First-principles data

Q: What does DFT (PBEsol) give for the Ge<sub>As</sub> defect in Pa<sub>3</sub>As<sub>4</sub> (space group I-43d) (1 of 16 replaced)?
A: The electronic density of states near the Fermi level (within about 0.4 eV) is 1.586 states/eV per atom.

Q: What does MS-PBEl give for the Zr<sub>V</sub> defect in VSi<sub>2</sub> (space group P3<sub>2</sub>12) (1 of 9 replaced)?
A: The electronic density of states near the Fermi level (within about 0.4 eV) is 0.410 states/eV per atom.

Task: estimate the mTASK result for the La<sub>Sr</sub> defect in double perovskite Sr<sub>2</sub>CoNbO<sub>6</sub> (space group Fm-3m) (1 of 8 replaced) (remark: doubtful: the cells may be in different spin or electronic states, so their differences needn't come from the stated change).
Answer: total spin magnetic moment of the cell 15 Bohr magnetons

Task: estimate the DFT (PBEsol) result for Mo<sub>4</sub>Pd<sub>7</sub>Pt (space group C2).
Answer: calculated energy band gap 0.00 eV

Task: estimate the DFT (PBEsol) result for the Sc<sub>2</sub>Al<sub>3</sub>Ge<sub>2</sub> (100) surface (space group C2/m) (d<sub>slab</sub> = 14.4 Å).
Answer: surface energy per unit area 1.32 J m⁻²

Task: estimate the PET-OMat-S (machine-learned potential) result for Au<sub>12</sub>InSb<sub>3</sub> (space group Fmm2) (remark: doubtful: it relaxed to a cell whose proportions differ from the given one's by over 8%).
Answer: E<sub>f</sub> -0.02 eV/atom

Q: What does DFT (PBEsol) give for the V<sub>Ti</sub>[0] defect in Zr<sub>3</sub>TiAs<sub>4</sub> (space group P3m1) (32-atom simulation cell, with respect to the elemental phases) (remark: doubtful)?
A: The E<sub>form</sub> is 2.60 eV.

Task: estimate the mBEEF result for the (100) surface of Ca2AlF8 (space group C2/m) (13.1 Å film).
Answer: electronic density of states near the Fermi level (within about 0.2 eV) 1.060 states/eV per atom